Computed values

With hybrid DFT (HSE06), we obtain for O on N's site with added H near the interface of Si3N4 on the polar faces of Al0.25Ga0.75N (depth 4.1 Å in Al₀.₂₅Ga₀.₇₅N from interface 1 between metal-polar (0001) Al₀.₂₅Ga₀.₇₅N and Si₃N₄) (remark: one site in one model; the passivant doesn't stay bonded at the defect; its depth differs with its charge; not checked against measurements) a hydrogen binding energy relative to the interstitial 5.8 Å inside Al₀.₂₅Ga₀.₇₅N, with the Fermi level at the valence band maximum of Al₀.₂₅Ga₀.₇₅N (positive if bound) of -1.24 eV and a binding energy of H (positive for bound) referenced to the H interstitial 5.8 Å deep in Al₀.₂₅Ga₀.₇₅N, E_F at midgap of Al₀.₂₅Ga₀.₇₅N of -1.24 eV.